[r²SCAN] orthorhombic CuIn2GeO6 (Pbcm): net magnetic moment μ = 0.0 μB/atom
[r²SCAN] NbV6W2 (P-3m1): atomic volume = 15 Å³/atom